Simulation summary

Be8Cd7CaO16 [No. 82] by r2SCANh -> calculated band gap 2.95 eV
rhombohedral perovskite AlBiO3, (0001) face by r2SCAN+rVV10 -> surface energy 1.49 J/m²